First-principles data

Formula  Symmetry  Theory  Remark  Result
Cr3MgS4  C2/c  DFT (r2SCAN)  -  shear modulus μ 39 GPa; elastic modulus 100 GPa
TeO  P21  r²SCAN+rVV10  -  volume 21.0 Å³ per atom
Ni4Co3MnGe4  P-3m1  DFT (r2SCAN)  -  volume 11.9 Å³ per atom
Nb2SrO5  I4/mmm  DFT (r2SCAN)  -  mass density 5.83 g/cm^3; formation energy ΔE_cp relative to the most competing phases 41 meV atom⁻¹; cohesive energy 6.59 eV/atom; D(E_F) 0.25 per eV per atom
CaFe2C4O12  P-1  r²SCAN+U  -  formation energy -1.80 eV/atom
Mg5Si  P21/m  DFT (r2SCAN)  -  mass density 1.86 g/cm^3; formation energy ΔE_cp relative to the most competing phases 75 meV atom⁻¹; cohesive energy 2.23 eV/atom; D(E_F) 0.28 per eV per atom
Ni2BaO3  I41/amd  a test of r²SCAN+U's magnetic order (no splitting calculated)  not an altermagnet  average altermagnetic spin splitting (HSE06) 0.000 eV
ZrBa2O3  Immm  DFT (r2SCAN)  -  incompressibility 83 GPa